* fluorinated wurtzite ZnO(10-10), with 11.9 F per nm², surface F atom (bonded to 3 Zn; 3.2 Å below the adsorbate-free surface's top heavy atom) beside reacted HCOOH (split into CHO2 (on Zn) and H (on O)), adsorbed at an areal density of 0.75/nm²: r2SCAN ΔSCF on r2SCAN+rVV10 geometries (remark: its lab check passed, but had no case like this; the surface is metastable, as it has a lower form; other products may be lower) core-level F 1s binding energy (from the vacuum level of the adsorbate-free surface, calibrated to one measured line) 691.35 eV